ordered Zr0.5Ti0.5O2(100) (Pmma), 5.8 Å film
functional: SevenNet-l3i5+D3(BJ) (machine-learned potential)
surface energy: 0.98 J/m2

zinc-blende GaN (F-43m)
functional: HSE06@PBE
calculated widest gap near the Fermi level: 3.028 eV
calculated gap between filled and empty levels: 3.028 eV
experiment: band gap = 3.23 eV (zincblende, direct, modulated photoreflectance)

CoNiGeSi (Pmc21)
functional: DFT (LDA)
density of states within about 0.2 eV of the Fermi level: 0.354 states/eV per atom

BiPTa2O4S4 (Cm), sheet, 1 layer
functional: DFT-PBE
remark: doubtful
electron affinity: 3.95 eV

Hf4S4Te3Se, sheet
functional: DFT-PBEsol
remark: doubtful: the cell and its end members may not have kept one structure
energy of mixing from HfSSe and HfSTe as such sheets: 1.329 meV/atom

InGa5Te6 (Cm)
functional: PBE+D3(BJ)
volume: 30.5 Å³/atom

AuAgAl (R3m), (11-20) surface, 5.9 Å film
functional: DFT-PBE
calculated band gap: 0.00 eV

ordered AlAs0.2P0.4Sb0.4 (P1)
functional: WC
remark: doubtful: it includes the strain energy of another functional's geometry
energy of mixing from Al5As3Sb2 and Al5P3Sb2 in the C2 structure: 0.585 meV/atom

BN (F-43m)
functional: PET-OMAD-S (machine-learned potential)
bulk modulus: 364 GPa
experiment: bulk modulus = 369 GPa (cubic)

HfNb2CN2 (C2/m)
functional: DFT-r2SCAN
lattice constant a: 5.506 Å
lattice constant b: 9.454 Å
lattice constant c: 3.183 Å
density: 9.926 g/cm³
mean distance to the nearest neighbour: 2.196 Å
mean distance from Hf to its 6 nearest neighbours: 2.239 Å

Tl2ScAlF8 (I4/mmm)
functional: DFT-PBEsol
hole mass (harmonic mean over directions): 1.466 m_e
highest zone-centre vibration of the computed cell: 650.5 cm⁻¹

ZnFe2HfO6 (R3), neutral O vacancy defect (v_O) (site 2 of 2), 40-atom cell
functional: DFT-PBE
net spin moment of the cell: 0.000 μB
largest spin moment on one atom: 3.494 μB